Computed values

Compound & Symmetry & Theory & Remark & Result \\
\hline
InAl5P6 & P3m1, No. 156 & HSE06 & - & calculated E_g 2.1 eV \\
HfRuRh2B & P4/mmm, No. 123 & MACE-MPA-0 (machine-learned potential) & without LO-TO splitting & highest phonon wavenumber at q = 0 (without LO–TO splitting) 586 cm^-1 \\